## As2Sb2SeTe5 (Pm), biaxial ε∥ = +0.5%, (001) plane
GW (G0W0@PBE) results
remark: doubtful: the k-points may have missed a band edge, or a crossing of bands
theoretical bandgap: 0.27 eV

## Cu6SnSi (Pmm2), +2.4% uniaxial strain along [010]
AM05 results
theoretical bandgap: 0.00 eV

## ordered Sn0.625Ge0.375O (Cm), at a pressure of 1.5 GPa
HSE06@PBE results
theoretical bandgap: 2.04 eV

## ordered Ge0.25Si0.75 (Pm), (001) in-plane biaxial strain of -4.5%, no out-of-plane cell relaxation
GFN1-xTB (tight binding) results
theoretical bandgap: 0.00 eV

## CoNi3Ge2Si2 (Pm), biaxial ε∥ = -0.75%, (001) plane
DFT-PBE results
theoretical bandgap: 0.00 eV

## HfTaC2 (P4/mmm), in the TiTaC2 lattice
WC results
theoretical bandgap: 0.00 eV

## GeZr3O8 (Amm2)
DFT-PBE results
theoretical bandgap: 2.57 eV

## bismuth oxybromide (Pnma)
PBEsol+D3 results
theoretical bandgap: 2.55 eV
expt.: BiOBr (P4/nmm): band gap = 2.75 eV

## Na2LiClBr2 (P3m1), biaxial ε∥ = -1%, (0001) plane
DFT-PBE results
theoretical bandgap: 4.28 eV

## ZrGe3Si2N8 (Pm)
HSE06@PBE results
theoretical bandgap: 3.48 eV

## Fe3Co3S8 (R-3m), -1.5% biaxial strain in the (0001) plane
DFT-PBE results
theoretical bandgap: 0.00 eV

## NaCrSe2 (R-3m), biaxial ε∥ = +3%, (0001) plane
PW91 results
theoretical bandgap: 0.70 eV